crystal  symmetry  case  theory  lattice contribution to the thermal conductivity along a within one grain of size 100 nm [W/m-K]  lattice contribution to the thermal conductivity along b within one grain of size 100 nm [W/m-K]  lattice thermal conductivity along the c axis within a single 100 nm grain [W/m-K]
FeOCl-type TiNI  -  300 K  r2SCAN+rVV10  8.7  10  0.54
NiNaIO₆  #149  600 K  r2SCAN  6.7  6.7  0.71
perovskite ZrBaS₃  #62  300 K  r2SCAN+rVV10  1.6  1.8  1.6
GaZnAgSe₃  #8  300 K  r2SCAN+rVV10  1.0  1.8  0.94